Si₄GeC₃ (Cm), ε_[010] = -0.75%, uniaxial by DFT-PBE (remark: doubtful) => energy relative to the unstrained cell 0.629 meV/atom